{"formula": "Ca1 Pt1 Zn3", "case": "slab cut parallel to the (110) plane, ~10 Å thick ({112} of the parent tetragonal lattice), outermost Ca replaced by La", "xc": "DFT (PBEsol)", "computed E_g [eV]": 0.0}
{"formula": "Hf3 Se10 Zr2", "sg": "C2/m", "xc": "HSE06+D3", "computed E_g [eV]": 1.1}
{"formula": "RhPCl2", "sg": "P3m1", "xc": "HSE06+D3", "computed E_g [eV]": 3.0}
{"formula": "NbMnRuIr", "sg": "F-43m", "case": "(110) surface, 4.4 Å film", "xc": "TM", "computed E_g [eV]": 0.0}
{"formula": "Rb2BaCd2S4", "sg": "C2/m", "xc": "hybrid DFT (HSE06)", "computed E_g [eV]": 2.7}
{"formula": "Mg1 Sn4 Te5", "sg": "I4/m", "xc": "DFT (PBEsol)", "computed E_g [eV]": 0.0}
{"formula": "Hf2 Se7 Te3 Zr3", "sg": "Cm", "case": "freestanding sheet, N = 2 layers", "xc": "DFT (r2SCAN)", "remark": "doubtful: the gap is so narrow that the bands may be crossed or inverted", "computed E_g [eV]": 0.1}
{"formula": "Br1 O4 Rb1(100) surface", "sg": "Pnma", "case": "14.1-Å-thick slab", "xc": "N12-SX", "computed E_g [eV]": 5.7}
{"formula": "KMgSbCl6", "sg": "P312", "case": "(11-20) surface, 13.4 Å film", "xc": "HISS", "computed E_g [eV]": 4.7}
{"formula": "Al1 Ga1 In1 P3", "sg": "Cc", "xc": "v2-sregTM", "computed E_g [eV]": 1.7}
{"formula": "Mg1 Se4 Te1 Zn4(010) surface", "sg": "Cm", "case": "4.1-Å-thick slab", "xc": "HISS", "computed E_g [eV]": 3.8}
{"formula": "Bi2 F12 Zn1", "sg": "P1̄", "xc": "HISS+SOC", "computed E_g [eV]": 5.2}
{"formula": "Ca1 Ga1 Si1 Zn2(100) surface", "sg": "I4̄m2", "case": "8.0-Å-thick slab", "xc": "HSEsol", "computed E_g [eV]": 0.0}
{"formula": "Ti2Ge", "sg": "P4/nmm", "case": "(001) surface, 14.2 Å film", "xc": "HSEsol", "computed E_g [eV]": 0.0}
{"formula": "Pt2AuCuPd4", "sg": "I4/mmm", "xc": "DFT (r2SCAN)", "computed E_g [eV]": 0.0}
{"formula": "As1 Cd1 I1 Mg3 Se2", "sg": "P1", "xc": "SCAN0", "computed E_g [eV]": 3.3}
{"formula": "Ag3 Ti2", "sg": "P4/nmm", "xc": "rMS-RPBEl", "computed E_g [eV]": 0.0}
{"formula": "AgCuAl2Te4", "sg": "I-42m", "case": "(100) surface, 6.1 Å film", "xc": "hybrid DFT (HSE06)", "computed E_g [eV]": 1.4}
{"formula": "RuAs3", "sg": "P-1", "case": "(001) surface, 3.9 Å film", "xc": "HLE16", "computed E_g [eV]": 0.0}
{"formula": "Hf3 S2 Se8 Ti2", "sg": "C2/m", "case": "freestanding sheet, N = 2 layers", "xc": "mBEEF", "computed E_g [eV]": 0.4}
{"formula": "Mn3Ga2Al2", "sg": "C2/m", "xc": "N12", "computed E_g [eV]": 0.0}
{"formula": "Au1 Pt2", "case": "slab cut parallel to the (0001) plane, t_film ≈ 14 Å, surface ∥ parent {111}_cubic, outermost Pt → Ir", "xc": "r2SCAN+SOC", "computed E_g [eV]": 0.0}
{"formula": "Ca1 Pt1 Si1(010) surface", "sg": "Pnma", "case": "4.3-Å-thick slab", "xc": "hybrid DFT (HSE06)", "computed E_g [eV]": 0.0}
{"formula": "Ge1 Sc1(001) surface", "sg": "Pnma", "case": "8.1-Å-thick slab", "xc": "WC", "computed E_g [eV]": 0.0}